Simulation summary

IrCo$_{2}$Al intermetallic, (110) film, about 7 Å thick, with Ag for the outermost Al
functional: r2SCAN
remark: doubtful
WF: 4.79 eV

Zr$_{3}$Se$_{2}$Te$_{4}$ in No. 164, Sn incorporated on the Zr sublattice (next to 6 Te), 1 in 12
functional: r2SCAN
DOS within ~0.4 eV of E$_{F}$: 0.257 states/eV per atom

Ti$_{2}$Mo$_{6}$CN$_{3}$ in No. 5, P incorporated on the N sublattice (next to 6 Mo), 1 in 9
functional: LDA
remark: doubtful: it includes the strain energy of another functional's geometry
substitution energy: 3.50 eV

terbium niobium oxide TbNbO$_{4}$ in No. 15
functional: HSE06
maximum atom-resolved spin moment: 5.918 μB